Calculated properties

Formula & Symmetry & System & Functional & Remark & Result \\
\hline
trigonal Mn$_2$Co$_3$Ge(10$\bar{1}$3) surface & P$\bar{3}$m1, #164 & - & r2SCAN & - & surface energy σ 2.27 J m⁻² \\
tetragonal NaLa$_{10}$Ru$_4$Rh$_6$Si$_9$ & I4mm, #107 & - & r2SCAN & the magnetic order is undecided & maximum local magnetic moment 0.21 μB; saturation magnetic polarisation J$_s$ 0.03 T; absolute value of the spin polarization at E$_F$ 10 % \\
orthorhombic GaOCl (gallium oxychloride) & Pca2$_1$, #29 & (010)-oriented surface, against: GaAs & r²SCAN+rVV10 & - & depth of the valence band maximum below the vacuum level in semilocal DFT 8.34 eV; χ (semilocal DFT) 5.13 eV \\
hexagonal Pb$_3$CuSiSe$_4$Br$_3$(11$\bar{2}$1) surface & P6$_3$, #173 & - & r2SCAN & - & surface energy σ 0.27 J m⁻² \\
NaLi3V4O12 & P1 & no spin & r2SCAN & - & ΔE$_f$ -2.53 eV atom⁻¹ \\
Y2ThSiON4 & Cmc21 & - & r2SCAN & - & V/N 15.2 Å³/atom \\
orthorhombic Ba$_2$Sr$_2$Ca$_2$H$_7$Cl$_4$F & Pccm, #49 & - & r2SCAN & - & bulk modulus B$_0$ 42 GPa \\
thortveitite-type yttrium disilicate & - & - & r²SCAN+rVV10 & - & elongation of the Wulff polyhedron 1.1; flatness of the Wulff polyhedron 1.1; proportion of the equilibrium particle surface occupied by the dominant facet type 37 %; area-weighted mean surface energy from the Wulff construction 1.39 J m⁻²; formation energy of a 5-nanometer particle -3.404 eV atom⁻¹; sphericity (Wulff construction) 0.92 \\
triclinic Li$_2$Ca$_6$YMg$_2$Co$_4$MnSi$_8$O$_{32}$ & P1, #1 & - & HSE06 & - & calculated E$_g$^dir 1.33 eV \\
monoclinic MgCdSi$_2$P$_4$ & Pc, #7 & Ag-for-Mg substitution (Ag$_{Mg}$) & the study of a defect (r²SCAN+rVV10, against HSE06's band edges) & - & defect formation enthalpy at mid-gap E$_F$ under the growth conditions most favourable to the defect 0.32 eV \\
trigonal Co$_3$Ni$_4$ZnGa$_4$ & P3m1, #156 & - & r2SCAN & the magnetic order is undecided & net spin moment 0.43 Bohr magnetons per atom \\
tetragonal CoCu$_2$Ga$_7$(102) surface & P4/mnc, #128 & nonmagnetic calculation & r2SCAN & - & surface energy σ 0.86 J m⁻² \\